Q: What does r²SCAN with HSE06 band edges give for C replacing O (CO) in BaAu2O4 (space group I41/a) (in equilibrium with the phases into which the crystal would decompose) (remark: further charges may be stable)?
A: The energy of formation for net charge 0 with the electron chemical potential at the VBM is 7.22 eV, the energy of formation for net charge -1 with the electron chemical potential at the VBM is 9.44 eV and the energy of formation for net charge -2 with the electron chemical potential at the VBM is 12.15 eV.

Task: estimate the r²SCAN with HSE06 band edges result for Dy replacing Ba (DyBa) in Ba3Hf2O7 (space group I4/mmm) (site 4e at 0 0 0.19, in the growth that favours it most) (remark: further charges may be stable).
Answer: energy of formation for net charge +1 with the electron chemical potential at the VBM -2.26 eV and energy of formation for net charge 0 with the electron chemical potential at the VBM 2.58 eV

Q: What does r²SCAN with HSE06 band edges give for a missing Cu atom (VCu) in Tb3Cu3Sb4 (space group I-43d) (in the growth that favours it most)?
A: The energy of formation for net charge 0 with the electron chemical potential at the VBM is 0.63 eV and the energy of formation for net charge -1 with the electron chemical potential at the VBM is 0.64 eV.

Task: estimate the r²SCAN with HSE06 band edges result for a missing Na atom (VNa) in NaY(PO4)F (space group C2/m) (in the growth that favours it most) (remark: further charges may be stable).
Answer: energy of formation for net charge 0 with the electron chemical potential at the VBM 1.41 eV and energy of formation for net charge -1 with the electron chemical potential at the VBM 3.03 eV

Task: estimate the r²SCAN with HSE06 band edges result for Li replacing Mg (LiMg) in Mg3ZnO4 (space group P4/mmm) (site 2h at 0.5 0.5 0.25, in the growth that favours it most) (remark: further charges may be stable).
Answer: energy of formation for net charge 0 with the electron chemical potential at the VBM 1.21 eV and energy of formation for net charge -1 with the electron chemical potential at the VBM 1.68 eV

Task: estimate the r²SCAN+rVV10 with HSE06 band edges result for a missing O atom (VO) in tin sesquioxide (space group R-3) (in the growth that favours it most).
Answer: energy of formation for net charge +2 with the electron chemical potential at the VBM 0.75 eV, energy of formation for net charge +1 with the electron chemical potential at the VBM 1.08 eV, energy of formation for net charge 0 with the electron chemical potential at the VBM 1.49 eV, energy of formation for net charge -1 with the electron chemical potential at the VBM 3.71 eV, energy of formation for net charge -2 with the electron chemical potential at the VBM 6.24 eV and energy of formation for net charge -3 with the electron chemical potential at the VBM 9.56 eV

Q: What does r²SCAN+rVV10 with HSE06 band edges give for a missing Ga atom (VGa) in CdGaSbS (space group R3m) (in the growth that favours it most) (remark: further charges may be stable)?
A: The energy of formation for net charge +1 with the electron chemical potential at the VBM is 2.70 eV, the energy of formation for net charge 0 with the electron chemical potential at the VBM is 2.26 eV, the energy of formation for net charge -1 with the electron chemical potential at the VBM is 2.29 eV, the energy of formation for net charge -2 with the electron chemical potential at the VBM is 2.96 eV and the energy of formation for net charge -3 with the electron chemical potential at the VBM is 4.01 eV.

Task: estimate the r²SCAN with HSE06 band edges result for interstitial Se in wurtzite BeSe (space group P63mc) (in the growth that favours it most) (remark: further charges may be stable).
Answer: energy of formation for net charge +2 with the electron chemical potential at the VBM 3.22 eV, energy of formation for net charge +1 with the electron chemical potential at the VBM 3.49 eV, energy of formation for net charge 0 with the electron chemical potential at the VBM 4.05 eV and energy of formation for net charge -2 with the electron chemical potential at the VBM 9.97 eV